According to r2SCAN+rVV10, the reaction Si2H6(g) + H* → SiH3* + SiH4(g) (exchange with a surface group; the two bonds swap partners) at a surface Ge atom on Ge(001) surface with a 2×1 surface unit cell and H termination (2.56 nm² simulation cell) has a R(Si-Ge) in the transition-state geometry, new bond of 3.02 Å, a R(Si-H) in the transition-state geometry, new bond of 1.76 Å, a transition-state interatomic distance of the Si–Si bond broken in the reaction of 2.72 Å, a transition-state interatomic distance of the Ge–H bond broken in the reaction of 2.27 Å and a lower bound on the imaginary mode frequency at the first-order saddle point of 776 cm-1.
At the r2SCAN+rVV10 level, the reaction Si2H6(g) → SiH3* + SiH3* (dissociative adsorption; the two halves go to the two atoms of one dimer) at whichever two nearby dimer atoms give the lowest path (bare Ge and bare Ge) on clean Si(001)-2×1, with its top three layers of Ge (2.36 nm² cell) shows a distance between Si and Ge at the transition state, the shorter of two bonds the reaction forms of 2.54 Å, a TS bond distance Si-Ge, longer of the two bonds formed in the reaction of 2.67 Å, a transition-state interatomic distance of the Si–Si bond broken in the reaction of 2.57 Å and a lower bound on the imaginary mode frequency at the first-order saddle point of 193 cm-1.